ML NbOI₂ (NbOI₂ structure), lowest form kept from a search in a 1×2 cell, on the polar form's lattice, space group Pm by r²SCAN+rVV10 (remark: not checked against measurements; only roughly relaxed, and may have returned to the polar or another known form) → energy difference ΔE (this structure minus the polar one) 1.00 meV per 8-atom cell, magnitude of the electrostatic potential step across it 0.000 V, thickness d (outermost atomic plane to outermost atomic plane) 4.60 Å